{"compound": "titanium disilicide (TiSi₂)", "space_group": "Fddd", "system": "phosphorus diffusing interstitially, at rest P takes a site of Si and pushes that atom out, with a the shortest axis and c the longest, at the highest saddle for diffusion along [100], P next to 4 Si and 5 Ti, host Si displaced off the lattice sites", "method": "DFT (r2SCAN)", "QTAIM atomic charge q(P) [e]": -1.41, "P Bader volume [Å3]": 17.6}
{"compound": "cobalt metal (Co)", "space_group": "P6₃/mmc", "system": "suspended (0001)-oriented film, 0.79 nm in thickness,, 4 atomic layers, with 9.6 F atoms/nm² adsorbed in an ordered layer on the top face, 300 K, current along [11-20]", "method": "r²SCAN on rescaled PBEsol geometries", "remark": "not checked against measurements; a lower magnetic state may have been missed", "Sharvin conductance per unit width [G₀/nm]": 8.18, "ballistic Landauer conductance per cross-sectional area G/A [×10¹⁵ S/m²]": 0.792, "ballistic conductance per unit area relative to bulk": 0.747, "conductivity ratio σ/σ_bulk assuming equal, constant relaxation times": 0.697, "ratio of majority-spin to total ballistic conductance [%]": 50, "ballistic conductance normalized to the clean-film value in the same crystallographic direction": 0.763}
{"compound": "gallium mononitride (GaN)", "system": "aluminum on the gallium site next to manganese on the gallium site, charge +1, spin 3/2, about C1 symmetry, nucleus: Mn with 4 N at 1.87 to 1.93 Å, part of the defect and with the most spin", "method": "hybrid DFT (HSE06)", "remark": "not checked against measurements; the sign means little, as η is near 1", "manganese-55 quadrupolar coupling constant [MHz]": 71.5, "η_EFG": 0.98}
{"compound": "a-InGaZnO (In:Ga:Zn = 2:3:1)", "system": "Ga atom (neighbours O at 1.87, 1.88, 1.94 and 2.08 Å; H at 1.71 Å; nearest metal Zn at 2.90 Å; 1.71 Å from the defect) at an O vacancy holding one H (charge -1; as H on metal; the missing O was bonded to 1 In and 2 Ga; nearest metals In at 1.8 Å, Ga at 1.8 Å, Ga at 2.4 Å, Zn at 2.8 Å and In at 2.9 Å)", "method": "DFT (r2SCAN)", "remark": "not checked against measurements; a learned potential made the glass; metals trap two of the electrons, and in HSE06 such forms are almost never as stable as charge +1; without the cell's charged background, about 0.2 eV higher per unit of positive charge; with the core hole its sign may differ", "initial-state Ga 1s core-level binding energy shift relative to the Ga average in the defect-free film [eV]": -0.11, "initial-state Ga 1s core-level shift (CLS) from the same atom's binding energy in the pristine structure [eV]": -0.23}
{"compound": "a-InGaZnO (In:Ga:Zn = 4:1:1)", "system": "O atom (bonded to 2 In, 1 Ga and 1 Zn; 3.35 Å from the defect) at two interstitial H from a split H2 (charge 0; as one H on metal and a hydroxyl; the metals nearest to either H are In at 1.8 Å, In at 2.6 Å, In at 2.6 Å, In at 2.6 Å and In at 2.7 Å)", "method": "HSE06 on r²SCAN geometries", "remark": "such values missed their lab check; a learned potential made the glass", "¹⁷O C_Q [MHz]": 1.79}
{"compound": "β-Si3N4(0001) with 6.0 NH2 and 6.0 NH per nm²", "system": "reaction N-SiH(NMe2)2* + NH2 → N-SiH(NH2)(NMe2)* + NMe2 (ligand's substitution by a radical; following N-H* + SiH(NMe2)3 → N-SiH(NMe2)2* + HNMe2; the grafted Si is bonded to one NH of the surface), 1.50 nm² cell", "method": "transition-state theory on r²SCAN+rVV10", "remark": "not checked against measurements; a barrierless path may exist", "log10 of the number of barrier crossings per second per free site from the gas at 1 Torr, 100 °C": 2.2, "log10 of the number of barrier crossings per second per free site from the gas at 1 Torr, 200 °C": 2.1, "log10 of the number of barrier crossings per second per free site from the gas at 1 Torr, 300 °C": 2.1, "log10 of the number of barrier crossings per second per free site from the gas at 1 Torr, 400 °C": 2.1}
{"compound": "reaction Ni(Me-amd)2* → Ni(Me-amd)* + Me-amd* on Al/Ni-terminated NiAl(110) precovered with 12.2 Al per nm²", "system": "1.64 nm² cell, Me-amd: N,N'-dimethylacetamidinate", "method": "harmonic transition-state theory on optB88-vdW//rev-vdW-DF2", "remark": "the same calculation in rev-vdW-DF2 missed its lab check on clean surfaces' barriers; the surface itself rearranges; an adsorbed state may be short-lived; the barrier may be far too high, as the top wasn't joined to the reactant; no saddle, as the path falls straight to the products; may be too fast, as any rise to the separated fragments isn't counted; further bonds break past the saddle", "log10(k1/s⁻¹), forward step, T = 200 °C": 2.0, "log10(k1/s⁻¹), forward step, T = 300 °C": 3.5, "log10(k1/s⁻¹), forward step, T = 400 °C": 4.5}
{"compound": "Si(100)-(2×1):Br (one Br on each dimer atom) with 6.8 Br per nm² replaced by F", "system": "removal of one surface atom as SiF(g), 1.18 nm² cell", "method": "RPBE//r²SCAN+rVV10", "remark": "not checked against measurements; an upper bound", "ΔE_rem (minimum over sites found, any ligands supplied by the surface) [eV]": 5.12}
{"compound": "third intermediate in the aqueous cleavage of the Ge-O bond of Ge(OH)F2-OSiH3 (a cluster model of SiGe's oxide) by OH⁻", "system": "3 further explicit waters, etchant at 1 mol/L, associative path; at this point: adduct", "method": "ωB97M-V/SMD//B3LYP-D4", "Wiberg bond index (WBI) for the Ge-O bond to the departing group": 0.59, "intrinsic atomic orbital (IAO) charge on the Ge center [e]": 1.75, "charge of the departing O atom in the intrinsic atomic orbital basis [e]": -1.02}
{"compound": "interstitial H near the orthorhombic HfO₂(100)/amorphous SiO₂ interface", "system": "1.8 Å into the amorphous SiO2 from interface 1, bonded to 1 O at charge +1, bonded to 1 Si at charge -1", "method": "hybrid DFT (HSE06)", "remark": "one site in one model; this method missed its lab check; includes rebonding", "ΔQ between the relaxed geometries of charge states +1 and -1 [amu^½ Å]": 7.9}
{"compound": "hydroxyl-covered (0001) face of alpha-Al₂O₃ bearing 15.3 bridged OH groups per square nanometre", "system": "C atom (in a molecule with no bond to the surface; bonded to 3 H and Si; one of 6 alike) of intact adsorbed SiMe3(NHSiMe3), coverage 0.73 per nm²", "method": "r²SCAN on r²SCAN+rVV10 geometries", "ground-state QTAIM charge of C [e]": -0.72, "Bader charge on core-ionised C, counting the hole's positive charge [e]": -1.42, "screening electrons gained by the adsorbate with the core hole (Bader count, which overstates charge transfer)": 0.06, "spread of initial-state C 1s binding-energy shifts over like sites (maximum minus minimum) [eV]": 0.12}
{"compound": "the reaction Co(CO)3(NO)* → Co(CO)3* + NO* on Si-terminated CoSi2(111) precovered with 5.4 N per nm²", "system": "1.12 nm² cell", "method": "harmonic transition-state theory on r²SCAN+rVV10//rev-vdW-DF2", "remark": "the same calculation in rev-vdW-DF2 missed its lab check on clean surfaces' barriers; the layer has a lower arrangement that the search missed; the barrier may be too high, as the path starts above the reactants' lowest state; the saddle has no imaginary mode on a rigid slab; the surface itself rearranges; the layer rearranges into a higher form than its reference, and a lower one may exist; may include a further rebuilding of the surface; the layer is metastable", "log10 of the reactive sticking coefficient at 300 °C, neglecting site blocking by the layer": 0.0}
{"compound": "c-boron monoarsenide", "system": "hafnium diffusing interstitially, path: the lowest for long-range travel, charge 0", "method": "DFT (r2SCAN)", "remark": "not checked against measurements", "lowest principal value of the migration dipole tensor, P_saddle − ⟨P_ground⟩ with the ground state averaged over its orientations (positive when it dilates the lattice) [eV]": -4.1, "middle eigenvalue of ΔP = P_saddle − ⟨P_ground state⟩, with ⟨ ⟩ the average over orientations (positive for lattice expansion) [eV]": 2.3, "largest eigenvalue of ΔPij = Pij(saddle) − ⟨Pij(ground state)⟩ averaged over orientations (positive for lattice expansion) [eV]": 19.9}
{"compound": "cubic indium sesquioxide", "system": "cobalt on the indium site, S6-symmetric In site, charge +1, 1 unpaired electron, no free-carrier scattering", "method": "HSE06 (partly with r²SCAN force constants) + T-matrix and Boltzmann transport", "remark": "the same calculation in r2SCAN missed its lab check on dopants that give free carriers; the defect's scattering is probably a little low; leaves out scattering by the defect's spin or reorientation; the change in the bonds probably reaches beyond the atoms calculated", "defect density threshold for 10% suppression of κph at T = 300 K [cm^-3]": 1.9e+20}
{"compound": "amorphous ternary oxide containing gallium and zinc in a mole ratio of 1 to 5", "system": "O atom (bonded to 4 Zn at 1.94 to 2.11 Å), defect-free, quenched sample 7", "method": "r²SCAN with semicore states", "remark": "such values missed their lab check; a learned potential made the glass; the sign means little, as η is near 1", "¹⁷O C_Q [MHz]": 2.00}
{"compound": "ScCl₃ surface species on ScSi(010) with Sc and Si in the topmost layer (axis lengths c < a < b)", "method": "RPBE//rev-vdW-DF2", "remark": "the same calculation in rev-vdW-DF2 missed its lab check on binding energies", "harmonic free energy of adsorption at 10 Pa and 200 °C [eV]": -1.50, "harmonic free energy of adsorption at 10 Pa and 300 °C [eV]": -1.23, "harmonic free energy of adsorption at 10 Pa and 400 °C [eV]": -0.96}